Computed values

| Crystal | System | Method | Remark | Result |
|---|---|---|---|---|
| N at a subsurface interstitial site of Si-terminated NbSi₂(101̄2) | 10 N adatoms per cell (9.8 nm⁻²), the most weakly bound one moved to its preferred site between 2.15 and 4.3 Å deep while the rest remain adsorbed | rev-vdW-DF2 | the layer reconstructs the surface, and other reconstructions may be lower | height h of N above the top atoms of the bare surface -2.54 angstrom; minimum N–Si interatomic distance 1.73 angstrom; minimum N–Nb interatomic distance 2.12 angstrom; shortest distance from this nitrogen atom to another nitrogen atom of the layer 3.18 angstrom; Bader charge on N -2.10 e |
| atomic N on the Si/Ti-terminated TiSi(210) surface | axes b < c < a, 1.0 N atoms/nm², most stable site | rev-vdW-DF2 | - | height h of N above the top atoms of the bare surface 0.58 angstrom; minimum N–Si interatomic distance 1.78 angstrom; minimum N–Ti interatomic distance 1.91 angstrom; Bader charge on N -1.65 e |
| transition-state structure for N diffusing into NiAl(100) (Al termination) | N coverage 1.5 × 10¹⁴ cm⁻², lowest-energy adsorption site ↔ lowest-energy subsurface site no deeper than 2.15 Å | rev-vdW-DF2 | - | height h of N above the top atoms of the bare surface -1.07 angstrom; minimum N–Ni interatomic distance 1.89 angstrom; minimum N–Al interatomic distance 1.91 angstrom; Bader charge on N -2.10 e |
| transition-state structure for N diffusing into ScSi(010) (Sc termination) | axes c < a < b, 1.7 N atoms/nm², between its most stable site on the surface and that up to 2.15 Å deep | rev-vdW-DF2 | - | height h of N above the top atoms of the bare surface -1.26 angstrom; minimum N–Si interatomic distance 1.74 angstrom; minimum N–Sc interatomic distance 1.98 angstrom; Bader charge on N -2.07 e |
| subsurface N_i at the Si-terminated hexagonal MoSi₂(101̄1) surface | 7 N adatoms per cell (9.8 nm⁻²), the most weakly bound one moved to its preferred site between 2.15 and 4.3 Å deep while the rest remain adsorbed | rev-vdW-DF2 | the layer reconstructs the surface, and other reconstructions may be lower; a whole plane shifted sideways, so it may depend on the slab's size | height h of N above the top atoms of the bare surface -2.34 angstrom; minimum N–Si interatomic distance 1.77 angstrom; minimum N–Mo interatomic distance 2.01 angstrom; shortest distance from this nitrogen atom to another nitrogen atom of the layer 3.27 angstrom; Bader charge on N -1.90 e |